a Ge vacancy near the SiO2/Si0.5Ge0.5(001) interface (Si0.5Ge0.5 strained to Si) (6.4 Å deep in Si0.5Ge0.5 from interface 1, site coordinated by 2 Ge and 2 Si) was studied in HSE06 (remark: one site in one model; one charge is only metastable; the defect moves or rebonds away from this site; this method missed its lab check), where its energy of the -3/-4 transition level relative to the valence-band edge of Si0.5Ge0.5 equals 1.22 eV, its trap level (-3/-4) below EC of Si0.5Ge0.5 equals -0.48 eV, its -3/-4 trap level above the valence band edge of amorphous SiO2 equals 5.19 eV and its trap depth below the conduction band of amorphous SiO2, -3/-4 transition equals 2.28 eV.